When an ordered monolayer of the thiol C12H26S (R-SH → RS* + ½ H2, R = dodecyl) on pristine (101̄0) facet of Ru (4.36 molecules per nm², 1 per cell) is calculated with rev-vdW-DF2 (remark: this kind of calculation missed its lab check), the d_SAM (top uncoated-surface atom to top adsorbate atom, excl. H) is 13.5 Å. We ran rev-vdW-DF2 on an ordered monolayer of the phosphonic acid C11H23O3P (R-PO(OH)2 → RPO3H* + H*, R = undec-10-enyl, H* on a surface anion) on clean AlN(101̄0) surface (2.59 molecules per nm², 2 per cell) (remark: this kind of calculation missed its lab check; protons moved, so the layer isn't quite the equation's product) and found that its d_SAM (top uncoated-surface atom to top adsorbate atom, excl. H) is 9.5 Å.